Calculated properties

surface step IrO(acac)* → IrO* + acac* on the Ir(211) surface, acac: acetylacetonate by rev-vdW-DF2 (remark: the barrier may be too low, as DFT didn't follow the whole path) -> breaking Ir-O bond distance at the TS 3.15 angstrom, imaginary frequency of the transition state (magnitude, rigid slab) 38 cm^-1, net atomic Bader charges summed over the adsorbate in the transition state -0.97 e, ΔZPE‡ (forward) -0.01 eV